Simulation summary

r2SCAN meta-GGA run on rhombohedral Pt3Cu4Al (R3m), substitutional Mn on the Cu site (site 4 of 4), 25% Mn finished: density of states within about 0.4 eV of the Fermi energy = 0.520 states/eV per atom, degree of spin polarisation around E_F = -3.07 %, total spin moment per cell = 4.339 Bohr magnetons, highest spin moment of any atom = 3.916 Bohr magnetons
r2SCAN+D3(BJ) run on Cu2ZnSiS4 (Pmn21), Re substituting for Si, 1 in 4 (remark: doubtful: it includes the strain energy of another functional's geometry) finished: ΔE_sub = 2.65 eV
HSE06 hybrid DFT run on (110)-oriented tetragonal Mg2ZnN2 surface (I4/mmm), 8.8 Å film finished: γ_surf = 0.62 J/m²
DFT (PBEsol) run on SnGe6Si (Cm), Mn substituting for Si, 1 in 4 finished: density of states within about 0.4 eV of the Fermi energy = 0.147 states/eV per atom, degree of spin polarisation around E_F = -4.83 %, total spin moment per cell = 3.4 Bohr magnetons, highest spin moment of any atom = 3.251 Bohr magnetons
r2SCAN meta-GGA run on tetragonal Ir2CoAl3 (P4/mmm) finished: density of states within about 0.4 eV of the Fermi energy = 0.193 states/eV per atom, degree of spin polarisation around E_F = 37.00 %, highest spin moment of any atom = 0.688 Bohr magnetons
HISS run on (11-20)-oriented trigonal Mg2NiO3 surface (P-3m1), 6.0 Å film finished: magnetic moment per atom = 0.33 μB/atom
DFT (PBEsol) run on Ti3Pt3Ge2Si (Imm2), (100) surface, 6.2 Å film finished: γ_surf = 2.21 J/m²
BEEF-vdW run on trigonal InSb (indium monoantimonide) (P3m1), substitutional Sn on the Sb site, 1 in 18 (remark: doubtful) finished: ΔE_sub = 0.67 eV
vdW-DF run on cubic Rb2AgRhCl6 (Fm-3m) finished: electron effective mass = 0.44 m₀
r2SCAN+D3(BJ)-ATM run on (100)-oriented tetragonal SrGaAlSe4 surface (P4/nbm), 15.3 Å film finished: γ_surf = 0.36 J/m²
HSE06 hybrid DFT run on L12 CrNi3 (Pm-3m), neutral Ni-on-Cr antisite, 32-atom cell, Cr-rich (remark: doubtful: it includes the strain energy of another functional's geometry) finished: formation enthalpy = -1.82 eV
vdW-DF2 run on tetragonal Hf5Zr2N7 (I4/mmm), substitutional C on the N site (site 2 of 4), 14.3% C finished: density of states within about 0.4 eV of the Fermi energy = 0.314 states/eV per atom
r2SCAN+SOC run on (010)-oriented monoclinic La4AuBr5 surface (C2/m), 8.1 Å film finished: work function φ = 2.87 eV
DFT-LDA run on triclinic Mn2CuAs2O8 (P-1), neutral H interstitial, 26-atom cell finished: highest spin moment of any atom = 4.749 Bohr magnetons
r2SCAN+rVV10 run on Ge2MgSb7Te14 (Pm), close pair finished: d_min(Mg–Mg) = 4.222 angstrom
LDA+U run on rhombohedral LiNi2IO6 (R3) finished: highest spin moment of any atom = 1.704 Bohr magnetons
optB88-vdW run on rhombohedral PtPd3Bi8 (R-3) finished: density of states within about 0.4 eV of the Fermi energy = 0.443 states/eV per atom
DFT (PBEsol) run on rhombohedral LiInPb2O6 (R3), neutral In on the Pb site (site 2 of 2), 30-atom cell finished: total spin moment per cell = 1 Bohr magnetons, highest spin moment of any atom = 0.117 Bohr magnetons
r2SCAN meta-GGA run on tetragonal K2NaScF6 (I4/m) finished: theoretical E_g = 7.91 eV
r2SCAN meta-GGA run on tetragonal ZrCuSiAs (P4/nmm) finished: density of states within about 0.4 eV of the Fermi energy = 0.190 states/eV per atom
HSE06 hybrid DFT run on hexagonal PtCuZn3Sn2 (P63/mmc), substitutional Mg on the Sn site, 1 in 12 finished: density of states within about 0.4 eV of the Fermi energy = 0.215 states/eV per atom
HISS run on tetragonal CuMn4GaSe8 (I-4m2) finished: highest spin moment of any atom = 4.373 Bohr magnetons
vdW-DF-C09 run on rhombohedral Sr4Pt2Pd (R-3m) finished: density of states within about 0.4 eV of the Fermi energy = 0.298 states/eV per atom
r2SCAN meta-GGA run on tetragonal ordered Cd0.25Hg0.75Te (P-4m2), substitutional Ga on the Hg site (site 2 of 2), 1 in 12 finished: ΔE_sub = 0.14 eV